DFT results

Task: estimate the r2SCAN meta-GGA result for neutral V_Ga (site 2 of 2) in AlGa3N4 [No. 121] (simulation box of 32 atoms).
Answer: net μ_spin per cell 0.999 Bohr magnetons and largest single-site spin moment (m_max) 0.186 Bohr magnetons

Q: What does r2SCAN meta-GGA give for the (110) surface plane of Ga3FeSc4 [No. 123] (9.1 Å slab)?
A: The mean distance to the closest neighbouring atom is 2.780 angstrom, the separation of the film's two opposite outermost atomic planes is 7.179 angstrom and the smallest interatomic separation is 2.635 angstrom.

Q: What does r²SCAN+D3(BJ) give for a sheet of MgPbBr4 [P2/m] (2 layers)?
A: The electron affinity χ is 3.46 eV.

Task: estimate the DFT-LDA result for CuAu2Ti [No. 123].
Answer: DOS within ~0.2 eV of EF 0.813 states/eV per atom, Fermi-surface average of vF 3.878 10⁵ m/s and largest single-site spin moment (m_max) 0.002 Bohr magnetons

Q: What does BEEF-vdW give for Cd_Al (site 1 of 2) in Al4Cu2NiRu [No. 38] (1/16 substitution)?
A: The DOS within ~0.4 eV of EF is 0.319 states/eV per atom.

Task: estimate the mBEEF result for Sr3Zr2PbO9 [P-3m1].
Answer: hole effective mass (harmonic mean over directions) 1.335 m₀

Q: What does PET-MAD-S 1.6 (machine-learned potential) give for a neutral Zn vacancy (site 1 of 3) in ZrPt6Zn5 [C2/m] (36-atom cell, from the pure elements)?
A: The energy of formation is 1.41 eV.

Q: What does r²SCAN+D3(BJ) give for a two-dimensional (2D) nanosheet of CdCl2 [No. 166] (3-layer stack) (remark: doubtful)?
A: The hole effective mass (harmonic mean over directions) is 4.478 m₀.